First-principles data

At the r2SCAN+rVV10 level, the Au2 Ba1 S4 Sn1 (010) surface (C222$_1$) shows an E$_{surf}$ of 0.48 J/m2. At the r2SCAN level, the (111) surface of Y3ZrO (Pm-3m) shows an E$_{surf}$ of 1.15 J/m2. At the r2SCAN level, the Mo2 Nb7 (301) surface (Immm) shows an E$_{surf}$ of 2.40 J/m2. At the r2SCAN level, the Al2 Ca3 O12 Si1 Sn2 (101) surface (I4$_1$/acd) shows an E$_{surf}$ of 1.93 J/m2.